{"formula": "m-HfO2", "case": "Lu on the Hf site, charge 0, spin 1/2, about C1 symmetry, nucleus: Lu with 7 O at 2.14 to 2.33 Å, part of the defect, 2.25 Å from the atom with the most spin", "xc": "HSE06", "remark": "a lower, rearranged state exists; the isotropic part lacks core polarization", "smallest-magnitude principal ¹⁷⁵Lu hyperfine value [MHz]": -31.0, "principal ¹⁷⁵Lu hyperfine value (middle in size) [MHz]": -32.4, "principal ¹⁷⁵Lu hyperfine value (largest in size) [MHz]": -34.8}